TmAu(100) grown on TaNi2(001) by r2SCAN+rVV10 => interface separation energy 3.93 J/m², minimum atom–atom distance between film and substrate 2.63 Å, contact potential difference Φ(TmAu) − Φ(TaNi2) -1.58 eV